| Crystal | System | Functional | Remark | Length of the armchair lattice vector [angstrom] | Lattice constant along the zigzag direction [angstrom] | Geometric thickness (between the outermost planes of atomic centers) [angstrom] | Polar displacement of the metal atoms along the armchair direction [angstrom] | in-plane dipole moment per unit area (2D polarization) [pC/m] | out-of-plane electrostatic potential difference Δφ, vacuum above minus below [V] |
|---|---|---|---|---|---|---|---|---|---|
| single layer of SnS-type SnGeSeTe with Ge and Te in the upper sublayer and Sn and Se in the lower sublayer | structure relaxed starting from a polar configuration | r2SCAN | not checked against measurements | 4.595 | 4.173 | 2.86 | 0.427 | 378 | -0.339 |
| an SnS-type monolayer of SnGeSSe (Ge and S above, Sn and Se below) | relaxed from a polar start | PBEsol | not checked against measurements | 4.337 | 3.935 | 2.65 | 0.378 | 321 | -0.408 |